First-principles data

crystal	space group	system	theory	remark	result
α-cristobalite SiO<sub>2</sub>(101) at a hydroxyl coverage of 4.9 nm⁻² (one OH per silanol Si)	-	reaction O-Sn(tBu)(NMe2)2* + H2O → O-Sn(tBu)(NMe2)(OH)* + HNMe2 (co-reactant's ligand exchange; following O-H* + Sn(tBu)(NMe2)3 → O-Sn(tBu)(NMe2)2* + HNMe2; the grafted Sn is bonded to one O of the surface), lateral cell size 1.63 nm²	HSE06-D3(BJ)//r2SCAN+rVV10	-	vacuum-aligned lowest empty level of the slab after reaction and purge of any gaseous product -1.68 eV
hexagonal GeO<sub>2</sub>	-	hafnium substituting for germanium (Hf<sub>Ge</sub>), charge +1, spin 1/2, about C1 symmetry, nucleus: O with 2 Ge at 1.71 to 1.75 Å, 2.83 Å from the atom with the most spin	HSE06	-	a<sub>iso</sub>(¹⁷O) 1.58 MHz; anisotropic ¹⁷O hyperfine coupling constant b (A∥ = a + 2b) -6.20 MHz; ¹⁷O NQCC -7.97 MHz; asymmetry parameter of the electric-field-gradient (EFG) tensor 0.56; Voronoi spin population of the atom 0.033 electrons; p-orbital spin population in the atom's PAW sphere 0.030 electrons
Ni_4 on F-terminated TiN(111), F filling every site of the next N layer	-	-	r2SCAN+rVV10	an idealized termination; this method missed its lab check; reactions weren't searched for, so a lower one may exist	energy of the configuration with broken surface bonds relative to the lowest-energy intact one -1.98 eV
pristine Ta(110)	-	Cl atom (bonded to Mo) of intact adsorbed MoCl5, θ = 0.81 nm⁻²	r2SCAN ΔSCF on r2SCAN+rVV10 geometries	not checked against measurements; at best metastable, as a reacted form is lower	Cl 2p3/2 BE shift, initial-state part (adsorbate-free surface WF added, reference: Cl bonded to H in gas-phase HCl) -1.39 eV
PtAl<sub>2</sub> intermetallic	Fm-3m, no. 225	bound Ar–vacancy pair, with the vacancy on the Al site,, Ar adjacent to 4 Pt and 6 Al	RPBE on rescaled r2SCAN geometries	not checked against measurements; the lowest interstitial has a host atom off its site, which may take a high barrier to reach; in the undisturbed crystal it would dissolve less, bind to vacancies much more strongly and perhaps move faster	interstitial Ar–vacancy binding energy without zero-point correction (positive = attractive) 1.04 eV; energy released when the vacancy captures an interstitial Ar atom (positive if exothermic, with r²SCAN zero-point correction) 1.04 eV
monoclinic ZrO2	P21/c	Ca on Zr's site next to interstitial H, charge 0, spin 1/2, about C1 symmetry, nucleus: O with 2 Zr at 2.09 to 2.14 Å, 1 O at 2.30 Å and 1 Ca at 2.50 Å, with the most spin	DD-PBE0 on HSE06 geometries	this charge is never the stable one	a<sub>iso</sub>(¹⁷O) -49.0 MHz; anisotropic ¹⁷O hyperfine coupling constant b (A∥ = a + 2b) -97.4 MHz; ¹⁷O NQCC -11.0 MHz; Voronoi spin population of the atom 0.634 electrons
CuAl<sub>2</sub> intermetallic	I4/mcm, no. 140	(101) surface, C16 structure, 18.7 Å slab, Al-terminated on both sides, cleaved at the 1.20 Å interlayer spacing, relaxed in a 1×1 cell, Al atom 1.80 Å below the topmost atom	r2SCAN	-	out-of-plane displacement Δz from the bulk site (positive outward) -0.07 Å; lateral atomic relaxation from the bulk-truncated position 0.07 Å; q<sub>Bader</sub> 1.08 e; d<sub>min</sub>(Al-Cu) 2.526 Å
metathesis reaction RuHCl(CO)<sub>3</sub> + BH<sub>3</sub> → RuH<sub>2</sub>(CO)<sub>3</sub> + BH<sub>2</sub>Cl in the gas phase	-	-	ωB97X-D3(BJ)	-	d(Ru-Cl) for the reacting bond of reactant 1 2.33 Å; BO_Mayer(Ru–Cl) of the reacting bond in reactant 1 0.82; Hirshfeld charge of Ru in the first reactant 0.27 e; B–H interatomic distance for the bond undergoing reaction in the second reactant 1.20 Å; Mayer's bond order for the reacting boron-hydrogen bond in the second-listed reactant 0.98; q(B) (Hirshfeld, second reactant) 0.18 e
BN in the cubic F-43m structure with 1.56% of the N atoms replaced by Si (1.3×10²¹ cm⁻³)	-	ordered doping, neutral 3m-symmetry centers, lattice parameters constrained to undoped r2SCAN values, excluding spin-orbit coupling	TASK on r2SCAN geometries	not checked against measurements; another form is close in energy, and other methods may prefer it	energy shift of the top of the valence band on doping, with the cores of the host atoms lined up -0.178 eV; Bloch spectral weight of the VB edge 82 %; fraction of the valence band edge state on silicon 1.1 %; E<sub>v</sub>(minority spin) − E<sub>v</sub>(majority spin) 0.028 eV; conduction-band shift ΔE<sub>c</sub> relative to the undoped crystal, aligned at the host cores -0.006 eV; Bloch spectral weight of the CB edge 98 %
polar orthorhombic (Pca21) HfO2 with La on 3.12% of the cation sites and V on 3.12% of the cation sites	-	stress-free, one quasi-random Hf30LaVO64 cell	HSE06	not checked against measurements	average high-frequency dielectric constant ε<sub>∞</sub> 4.47
reaction Ru(dmbd)(CO)3* → Ru(CO)3* + dmbd* on Al/Ru-terminated RuAl(110)	-	dmbd: 2,3-dimethylbutadiene	optB88-vdW//rev-vdW-DF2	the same calculation in rev-vdW-DF2 missed its lab check; only an estimate, as no saddle converged	E<sub>TS</sub> − E<sub>IS</sub>, with the adsorbed reactant as initial state 1.21 eV; transition-state energy relative to the gas-phase reactant -1.61 eV
amorphous In-Ga oxide (In:Ga = 1:2)	-	O atom (bonded to 1 In and 2 Ga; 3.68 Å from the defect) at interstitial H (charge -1; as a hydroxyl; nearest metals Ga at 2.3 Å, Ga at 2.5 Å, In at 2.5 Å, Ga at 2.9 Å and In at 3.0 Å)	r2SCAN	not checked against measurements; a learned potential made the glass; metals trap two of the electrons, and in HSE06 such forms are almost never as stable as charge +1; includes a lasting rearrangement of the glass; without the cell's charged background, about 0.2 eV higher per unit of positive charge; with the core hole its sign may differ	initial-state O 1s core-level binding energy shift relative to the O average in the defect-free film -0.24 eV; initial-state O 1s core-level shift (CLS) from the same atom's binding energy in the pristine structure -0.22 eV
surface reaction Rh(CH<sub>2</sub>CHCH<sub>2</sub>)<sub>3</sub>(ads) → Rh(CH<sub>2</sub>CHCH<sub>2</sub>)<sub>2</sub>(ads) + CH<sub>2</sub>CHCH<sub>2</sub>(ads) on CO-covered Rh(111) (7.6 CO per nm²)	-	lateral cell area: 1.57 nm²	harmonic transition-state theory on rev-vdW-DF2	this method missed its lab check on clean surfaces' barriers; the path may rise further; any barrier to entering the layer is left out; only an estimate, as no saddle converged; may be too fast, as any rise to the separated fragments isn't counted	log10 of the probability of reaction per impinging gas molecule at 300 °C, provided the layer does not block it 0.0
(-111) facet of monoclinic HfO<sub>2</sub> hydroxylated to 2.3 terminal and 2.3 bridging OH sites per nm²	-	band of the O-H stretch of OH bonded to Hf (one mode per cell) at the reacting site before the step O-H* + WF6 → O-WF5* + HF, A<sub>cell</sub> = 1.3 nm²	PBEsol	not checked against measurements; other bonds also changed, which the equation doesn't show	infrared band strength per cell for out-of-plane polarisation 10 km/mol
As-terminated In<sub>0.5</sub>Ga<sub>0.5</sub>As(001)/Al<sub>2</sub>O<sub>3</sub> heterostructure	-	As atom (bonded to 1 H at 1.50 Å, 1 Al at 2.45 Å, 1 Ga at 2.52 Å and 1 In at 2.65 Å; bonded to the added H; 1.4 Å into the In0.5Ga0.5As from the interface) at a regular As-As bond with added 2 H (charge 0; 1.2 Å into the In0.5Ga0.5As from the interface) in a stack	HSE06	one small model of the interface; the alloy is an ordered stand-in; atoms move off their sites	IAO partial charge on As in the ground state -0.14 e
Si<sub>3</sub>N<sub>4</sub> (amorphous, surface NH<sub>2</sub>: 4.3 nm⁻², surface NH: 4.3 nm⁻²)	-	etch step (*N)3Si(OH) + H2O(g) → (*N)2Si(OH)2 + *NH (H2O breaking the Si-N back bond), at the Si atom initially bonded to one O (1.65 Å) and three N (1.74, 1.75, 1.77 Å), 1.77 Å bond cleaved, 1.16 nm² surface cell	HSE06-D3(BJ)//r2SCAN+rVV10	not checked against measurements; one patch of a glass that a learned potential made; one site of one small amorphous model; the surface is metastable, as it has a lower form	adsorption energy ΔE<sub>ads</sub> of the unreacted species (more negative = more strongly bound) -0.61 eV; net energy change from non-interacting reactants to product at the preferred site among those tested -0.68 eV
hydroxylated rutile-SnO<sub>2</sub>(110) carrying 4.7 terminal OH nm⁻² and 4.7 bridging OH nm⁻²	-	reaction O-Sn(NMe2)3* + O3 → O-Sn(NMe2)2(NMeCH2-OOOH)* (oxidant's insertion; following O-H* + Sn(NMe2)4 → O-Sn(NMe2)3* + HNMe2; the grafted Sn is bonded to one O and one OH of the surface), lateral cell area of 1.29 nm²	rev-vdW-DF2//r2SCAN+rVV10	not checked against measurements; sensitive to the slab's thickness; the starting surface has a lower form	overall reaction energy, from the separated reactants to the product -2.42 eV
AlN(10-10) with one NH<sub>2</sub> on each top Al and one H on each top N	-	recoil ejection of H from the surface, outermost H coordinated to 1 N of the surface, kicked straight out along the normal, lateral cell area 0.93 nm², 0 K	r2SCAN	-	interatomic distance in the H–N bond to the surface before momentum transfer 1.01 Å; atoms-in-molecules (AIM) charge on the kicked H before the impulse 0.40 e; average QTAIM charge of the N atoms directly bonded to it before the impulse -1.62 e
dissociation of adsorbed N<sub>2</sub>O into adsorbed NO and N on C<sub>6</sub>H<sub>6</sub>-precovered Mo(110) (1.7 C<sub>6</sub>H<sub>6</sub> per nm²)	-	lateral cell area: 1.75 nm²	RPBE//rev-vdW-DF2	not checked against measurements; an adsorbed state may be short-lived; it may split as it lands	reaction energy at infinite separation of the adsorbed species -2.10 eV
HCl-modified H:Si<sub>0.5</sub>Ge<sub>0.5</sub>(100)-(2×1) (4.9 added HCl/nm², originally one H per dimer atom)	-	recoil ejection of H from the surface, T = 0 K, cell area A = 1.22 nm², E<sub>recoil</sub> = 3.443 eV, outward and ⊥ surface, H bound to 1 surface Ge, height −1.98 Å relative to the topmost atom, single trajectory	r2SCAN molecular dynamics	-	normal kinetic energy of the H atom at 2.22 fs 2.36 eV; normal kinetic energy of the H atom at 5.2 fs 0.98 eV; normal kinetic energy of the H atom at 9.7 fs 0.43 eV; normal kinetic energy of the H atom at 15.96 fs 0.23 eV; normal kinetic energy of the H atom at 25.19 fs 0.17 eV; normal kinetic energy of the H atom at 33.93 fs 0.17 eV
cubic Y2O3	Ia-3	Bi on Y's site, charge -2, on the Y site with 6 O at 2.25 to 2.33 Å, atom: Bi with 4 O at 2.25 to 2.71 Å, part of the defect	HSE06 ΔSCF on r2SCAN geometries	such values missed their lab check, which had only other elements; the frozen core may make Bi's shifts too large	Bi 4f binding energy minus that of bismuth substituting for yttrium in charge state 0 -2.13 eV
LiNbO3-type LiTaO<sub>3</sub>	-	iron substituting for tantalum (Fe<sub>Ta</sub>)	r2SCAN with HSE06 band edges	a further charge may be stable; this method missed its lab check	lowest stable defect charge state -3 e
I adsorbed on clean Ru(10-10), coverage 8.7 nm⁻²	-	A = 0.92 nm² per surface cell	r2SCAN+rVV10	its electronic state is in doubt; r2SCAN+rVV10's magnetism here may be an artefact	back bonds broken per computational cell 0
La,Ce-codoped polar orthorhombic (Pca2_1) Hf<sub>0.5</sub>Zr<sub>0.5</sub>O<sub>2</sub> with La on 6.25% and Ce on 3.12% of the cation sites and compensating vacancies on 1.56% of the O sites	-	zero stress, single Zr<sub>15</sub>Hf<sub>14</sub>La<sub>2</sub>CeO<sub>63</sub> SQS, homogeneous polarization switching via the tetragonal phase	LDA	the same calculation in r2SCAN+rVV10 missed its lab check; the tetragonal structure is distorted; real films switch at far lower fields	forward intrinsic coercive field (maximum-slope estimate from the switching path) 13.9 MV/cm; intrinsic coercive field from the maximum slope of the switching path, backward 10.2 MV/cm
isolated O atom on the clean (101) surface of anatase-phase TiO<sub>2</sub>	-	-	HSE06//r2SCAN+rVV10	the same calculation in r2SCAN+rVV10 missed its lab check on barriers	second-lowest directional hopping barrier for surface diffusion 1.738 eV
gallium nitride (GaN)	-	sodium substituting for gallium (Na<sub>Ga</sub>), net charge: +1, number of unpaired electrons: 3	r2SCAN	-	sodium–nitrogen distance for the 3 closest nitrogen neighbors 2.21 Å; 4th shortest Na–N interatomic distance 2.25 Å
bixbyite Sc<sub>2</sub>O<sub>3</sub>	-	nickel interstitial defect (Ni<sub>i</sub>)	G0W0 from r2SCAN + r2SCAN relaxation energies	a lower state may be missing; less sure for a partly filled d or f shell; the host's gap may be too narrow; not converged with the cell's size; not checked against measurements	(+/0) donor level above the valence band 3.98 eV
La/W-codoped ZrO<sub>2</sub> in the antipolar Pbca phase, 12.5 cation% La and 6.25 cation% W	-	σ = 0, single SQS configuration, Zr<sub>26</sub>La<sub>4</sub>W<sub>2</sub>O<sub>64</sub>	PBEsol	not checked against measurements	minimum pseudocubic lattice parameter 5.105 Å; pseudocubic lattice parameter b<sub>pc</sub>, with a<sub>pc</sub> ≤ b<sub>pc</sub> ≤ c<sub>pc</sub> 5.142 Å; long-axis lattice parameter of the pseudocubic cell 5.303 Å
amorphous In-Zn-O with In:Zn = 1:1	-	O atom (bonded to 2 In and 2 Zn; 2.43 Å from the defect) at an O vacancy (charge +2; the missing O was bonded to 2 In and 2 Zn; nearest metals In at 2.1 Å, In at 2.2 Å, Zn at 2.4 Å, Zn at 2.7 Å and Zn at 3.3 Å)	HSE06 on r2SCAN geometries	such values missed their lab check; a learned potential made the glass	¹⁷O quadrupolar coupling constant C_Q 2.41 MHz
alpha-Al2O3	R-3c	C on O's site next to C on O's site, charge 0, C1 symmetry	r2SCAN	-	length of the defect's C-C bond 1.439 Å; total spin magnetic moment 2 μ_B
N vacancy in the near-interface region of Si<sub>3</sub>N<sub>4</sub> on polar-face GaN	-	2.2 Å from the N-face GaN (000-1) interface (interface 2) into the amorphous Si<sub>3</sub>N<sub>4</sub>, bonded to 3 Si	HSE06	one site in one model; its rebonding leaves an atom further out short of a bond	total spin magnetisation in charge state +3 0.00 μ_B; shortest Si-Si distance across the vacancy in charge state +3 2.53 Å
CH<sub>3</sub>NC(CH<sub>3</sub>)NCH* → CH<sub>3</sub>NC(CH<sub>3</sub>)NC* + H* on Co(0001)	-	-	rev-vdW-DF2	-	stretched C-H bond length in the TS geometry (bond breaking) 1.62 Å; ν‡ (magnitude of the imaginary frequency, fixed slab) 752 1/cm; net Bader charge of the adsorbate at the transition state -1.04 e; zero-point energy correction to the forward activation energy -0.18 eV